Computed values

Crystal	Symmetry	Theory	Shear modulus (Hill average) [GPa]	Young's modulus (Hill average) [GPa]	Elastic constant C11 [GPa]	Elastic constant C12 [GPa]	Elastic constant C13 [GPa]	Elastic constant C33 [GPa]
Hf3Mn2Fe	P4/mmm	SevenNet-l3i5 (machine-learned potential)	14.25	41.45	219.1	115.3	120.3	223.0